Simulation summary

hexagonal BaPd6Si4 [P-6m2], neutral Si antisite on the Pd site (11-fold site), 33-atom supercell, elemental reference states; r2SCAN; E_f 2.31 eV
orthorhombic SrPbHf2O6 [Imm2], neutral vacant O site (site 2 of 3), 30-atom supercell, elemental reference states; r2SCAN; E_f 6.23 eV